Computed values

compound & space group & functional & elastic constant (C46) [GPa] \\
\hline
SbS$_{2}$ & P2$_{1}$ & r2SCAN+rVV10 & 0.3 \\